Computed values

DFT (PBEsol) gives Lu₂YSiC (Cmcm) (remark: the magnetic order is undecided) a largest atomic moment of 0.09 μB, a magnetisation of 0.08 T and a size of the spin polarisation at Fermi level of 13 %.
r2SCAN+U predicts that Y₃VO₆ (R3̄) has a bulk modulus of 159 GPa.